Calculated properties

Compound & Symmetry & System & Functional & Remark & Result \\
\hline
Hf$_{2}$Se$_{3}$ (010) surface & No. 15 & 11.1 Å thick film & r2SCAN meta-GGA & - & WF 4.04 eV \\
HfNb$_{4}$N$_{5}$ & No. 87 & - & SevenNet-l3i5 (machine-learned potential) & - & single-crystal elastic constant C44 79.51 GPa; Hill-averaged Poisson ratio 0.353; longitudinal acoustic velocity (polycrystalline average) 6.678 km/s; polycrystalline transverse sound velocity 3.182 km/s; Debye characteristic temperature from elastic data 476.1 K \\
AgAlS2 & P3m1 & Ta substituting for Ag, 1 in 9 & SOGGA & doubtful: the moment doesn't fit the electron count, so bands are partly filled on this k-mesh & total magnetization of the cell 3.481 μB; maximum site-projected spin moment 1.390 μB \\
Hf$_{3}$FePt$_{12}$ & No. 123 & substitutional Zr on the Hf site (Zr$_\text{Hf}$) (site 1 of 2), 1-in-6 replacement & optPBE-vdW & - & density of states within about 0.4 eV of the Fermi energy 0.534 states/eV per atom; spin polarisation near the Fermi level -29.46 %; total magnetization of the cell 9.495 μB; maximum site-projected spin moment 3.356 μB \\
PdAg (11$\bar{2}$0) surface & No. 187 & 8.4 Å thick film & BLYP & doubtful & density of states within about 0.2 eV of the Fermi energy 0.750 states/eV per atom \\
MnCo$_{4}$Pd & No. 10 & - & HSE06 hybrid DFT & - & density of states within about 0.2 eV of the Fermi energy 0.333 states/eV per atom; spin polarisation near the Fermi level -36.26 %; maximum site-projected spin moment 3.996 μB \\
rock-salt InN & Fm-3m & - & SevenNet-0 (machine-learned potential) & - & Hill-averaged shear modulus G$_{H}$ 68.11 GPa; Hill Young's modulus E$_{H}$ 179.5 GPa; single-crystal elastic constant C11 236.3 GPa; single-crystal elastic constant C12 128.5 GPa; single-crystal elastic constant C44 79.65 GPa; Hill-averaged Poisson ratio 0.318 \\
1T-VSe$_{2}$ & - & - & PBEsol+DMFT & - & largest screened d-shell local moment in the paramagnetic phase 0.614 μB; highest instantaneous on-site magnetic moment of the d electrons 1.928 μB \\
YAsS (010) surface & No. 62 & 9.4 Å thick film & HSE06 hybrid DFT & - & calculated band-gap energy 0.00 eV \\
Y$_{2}$Rh$_{3}$GaGe$_{4}$ & No. 115 & neutral Rh vacancy (V$_\text{Rh}$) (4-fold site), supercell of 30 atoms & HSE06 hybrid DFT & - & density of states within about 0.4 eV of the Fermi energy 0.351 states/eV per atom \\
KZnP (11$\bar{2}$0) surface & No. 187 & 8.1 Å thick film & HSE06 hybrid DFT & - & ionization potential (IP) 3.82 eV \\
Pd2Ni & I4/mmm & neutral H interstitial, 27-atom cell, Pd-rich & r2SCAN meta-GGA & doubtful: the cells may be in different spin or electronic states, so their differences needn't come from the stated change & formation enthalpy -0.05 eV \\
KLiCu$_{2}$Cl$_{4}$ (001) surface & No. 23 & 12.0 Å thick film & DFT (PBEsol) & - & surface energy σ 0.10 J m-2 \\
MgCd$_{4}$S$_{3}$Se$_{2}$ (11$\bar{2}$0) surface & No. 160 & 4.2 Å thick film & r2SCAN meta-GGA & - & surface energy σ 0.37 J m-2 \\
Y$_{2}$IrPt$_{3}$Al$_{4}$ & No. 115 & neutral Pt antisite on the Ir site (Pt$_\text{Ir}$), 40-atom simulation cell, with respect to the elemental phases & r2SCAN meta-GGA & - & formation enthalpy -0.40 eV \\
LiIO$_{3}$ & No. 143 & substitutional Pb on the Li site (Pb$_\text{Li}$), 1-in-6 replacement & DFT (PBEsol) & - & substitution energy 4.49 eV \\